Simulation summary

Within r²SCAN, Ra₂CmRuO₆ (space group Fm-3m, no. 225) is found to have a nearest neighbours (Ru–O) of 1.97 Å, a nearest neighbours (Cm–O) of 2.30 Å and a nearest neighbours (Ra–O) of 3.02 Å.
C₁₀H₆Br₄Cl₂HgN₂ (space group P-4b2, no. 117) was studied in r²SCAN+rVV10, where its volume equals 15.1 Å³ per atom.
Within r²SCAN, LaIrAl₄Si₂ (space group P4/mmm, no. 123) is found to have a computed band gap of 0.00 eV.
MgCu4Sb2 (space group P42/mnm) was studied in r²SCAN, where its permittivity at 633 nm (ε1) equals 1.7 and its permittivity at 633 nm (ε2) equals 27.
Y2CuAl3 (space group Cm) was studied in r²SCAN, where its elastic constant (C44) equals 67.9 GPa, its elastic constant (C55) equals 42.9 GPa, its elastic constant (C66) equals 67.2 GPa, its elastic constant (C15) equals -1.7 GPa, its elastic constant (C25) equals 7.6 GPa and its elastic constant (C35) equals 1.1 GPa.
Within r²SCAN, KLuP₂S₆ (space group P-1, no. 2) is found to have a nearest neighbours (P–S) of 2.00 Å, a nearest neighbours (Lu–S) of 2.72 Å and a nearest neighbours (K–S) of 3.15 Å.
Within r²SCAN, Sr₅Ga₂Al₃Sn (space group P-6m2, no. 187) is found to have a states at Fermi level with spin-orbit coupling of 0.37 per eV per atom.
Tl₃UCl₇ (space group P1, no. 1) was studied in r²SCAN+U shifted to the HSE06 gap, where its onset of direct absorption at 1 per μm equals 3.66 eV, its computed onset above band gap equals 0.72 eV, its onset of direct absorption at 10 per μm equals 4.84 eV, its direct absorption at 589 nm equals 0.00 per μm and its efficiency of an ideal solar cell 0.5 μm thick by direct absorption equals 1.7 %.
Within r²SCAN+U, Ra₃CaU₂O₉ (space group P-3m1, no. 164) is found to have a net moment of 0.00 μB per atom.
Sr₂Zn₂Sn₃ (space group Cmcm, no. 63) was studied in r²SCAN, where its plasma frequency equals 2.67 eV, its rms Fermi velocity equals 4.99 ×10⁵ m/s, its resistivity times mean free path equals 40.9 ×10⁻¹⁶ Ω m², its lowest plasma frequency equals 1.81 eV, its highest plasma frequency equals 3.61 eV and its resistivity times mean free path along best axis equals 24.4 ×10⁻¹⁶ Ω m².
Gd₃AlCrS₇ (space group P1, no. 1) was studied in r²SCAN, where its bulk modulus equals 64 GPa.
Within r²SCAN, La2Pd3AlSi4 (space group P-4m2) is found to have a quadrupole coupling size (Al) of 5.66 MHz and a highest NQR line (Al) of 1.70 MHz.
Within r²SCAN, Sc₂FeZn₃ (space group R-3m, no. 166) is found to have a site moments (Sc) of -0.20 μB and a site moments (Fe) of 2.76 μB.
Ti₄CuGaC₂ (space group P-6m2, no. 187) was studied in r²SCAN, where its volume equals 13.3 Å³ per atom.
Within r²SCAN, La₂Pt₆SnB (space group R-3m, no. 166) is found to have a states at Fermi level with spin-orbit coupling of 0.49 per eV per atom.
CeScSb (space group I4/mmm, no. 139) was studied in r²SCAN+rVV10, where its log moment slope with log volume equals 0.14 and its hydrostatic bulk modulus equals 64.0 GPa.